DFT results

| Formula | System | Functional | Remark | Reactive adsorption energy from the gas (negative if exothermic) [eV] |
|---|---|---|---|---|
| trisilylamine adsorbed on bare C54-TiSi2(001) | coverage 0.64 per nm², reacted: split into Si3NH8 (on Si and Ti) and H (on Si and Ti), 1 Si-H bond opened | r2SCAN+rVV10 | not checked against measurements; the thin slab distorts; the surface is metastable, as it has a lower form; other products may be lower | -2.13 |